Compound	Symmetry	Case	Theory	Remark	Result
MnFe2Pt	I-4m2, no. 119	-	PBEsol+DMFT	not the ground state	largest lasting moment of a d shell in the paramagnet 1.868 μB; largest instantaneous moment of a d shell 2.701 μB; mass enhancement of the quasiparticles 3.202
VNbO4	P21/m, no. 11	-	PET-OMat-S (machine-learned potential)	-	bulk modulus 94 GPa
Sn2BiNbO6	R3, no. 146	+4.5% strain along the [11-20] axis, no transverse cell relaxation	r²SCAN+rVV10	-	mean distance to the nearest neighbour 2.071 Å; shortest distance from O to its first shell of neighbours 1.991 Å; longest distance from O to its first shell of neighbours 2.386 Å
TaV5Rh2	P-4m2, no. 115	biaxially strained by +2% in the (001) plane	SCAN	-	energy relative to the unstrained cell 18.61 meV/atom; mean in-plane stress, positive in tension 11.17 GPa
CO2	P42/mnm, no. 136	at 8 GPa	HSE06+D3	doubtful	hole mass (harmonic mean over directions) 1.776 m_e
C20H16Cl4Cu4P4	P-1, no. 2	-	rVV10	-	shear modulus (Hill average) 3.77 GPa; Young's modulus (Hill average) 10.35 GPa; Poisson's ratio (Hill average) 0.372
CuNiPt6	I4/mmm, no. 139	-	EAM (force field)	-	bulk modulus 240 GPa
FeAl2B2	P4/mbm, no. 127	-	r2SCAN meta-GGA	-	volume 9.5 Å³/atom
Sn4TeS7	P3m1	+1.5% biaxial strain in the (0001) plane	HISS	-	mean electron effective mass 0.44 m_e
MnCuCo4Sn2	P4/mmm, no. 123	biaxially strained by +1.5% in the (001) plane	r2SCAN meta-GGA	doubtful: it relaxed to a cell whose proportions differ from the given one's by over 8%	density of states within about 0.4 eV of the Fermi level 0.632 states/eV per atom; spin polarisation near the Fermi level -29.95 %; largest spin moment on one atom 3.570 μB; energy relative to the unstrained cell 2.924 meV/atom; mean in-plane stress, positive in tension 2.437 GPa
Pt3PdNi4	P4mm, no. 99	-	DFT-LDA	without LO-TO splitting	highest zone-center phonon frequency 269 cm-1
K2LiGaF6	Fm-3m	at 5 GPa	vdW-DF3-opt2	doubtful	hole mass (harmonic mean over directions) 2.373 m_e
In4Al2N3As3	P3m1, no. 156	-	LAK	-	density of states within about 0.4 eV of the Fermi level 0.097 states/eV per atom
HfSe2I2	P-1, no. 2	-	HSE06+D3	-	lattice constant a 7.259 Å; lattice constant b 7.289 Å; lattice constant c 7.956 Å; density 5.997 g/cm³; mean distance to the nearest neighbour 2.637 Å
CrFe2ZnN	P4/mmm, no. 123	-	GAM	doubtful	volume 12.0 Å³/atom
CH3F2NOS	P-1, no. 2	at 0.5 GPa	rVV10	-	volume 10.7 Å³/atom
La2ZrSn2	Immm, no. 71	-	r²SCAN+D3(BJ)-ATM	-	formation energy -0.68 eV/atom
ZnGaAsS	R3m, no. 160	biaxially strained by +1.6% in the (0001) plane	WC	-	calculated band gap 0.74 eV
NiCo6Ge	P-6m2	-0.75% biaxial strain in the (0001) plane	vdW-DF2	-	volume 11.9 Å³/atom
CaZnSeTe	R3m, no. 160	-	PET-MAD-S 1.6 (machine-learned potential)	-	volume 31.8 Å³/atom
Sr2CaMgCu4As4	C2/m, no. 12	-	r2SCAN meta-GGA	-	calculated band gap 0.00 eV
ordered ZnS0.25Te0.75	R3m, no. 160	-	DFT (PBEsol)	-	formation energy -0.45 eV/atom
Ca2Ag7AuP4	Pm, no. 6	biaxially strained by +1.2% in the (001) plane	r2SCAN meta-GGA	-	lattice constant a 7.977 Å; lattice constant b 4.210 Å; lattice constant c 7.890 Å; density 7.245 g/cm³; mean distance to the nearest neighbour 2.603 Å; shortest distance from P to its first shell of neighbours 2.454 Å
TiNb4C4	I4/m	+1% uniaxial strain along [110]	DFT (PBEsol)	-	density of states within about 0.2 eV of the Fermi level 0.493 states/eV per atom; energy relative to the unstrained cell 1.496 meV/atom; uniaxial stress, positive in tension 3.955 GPa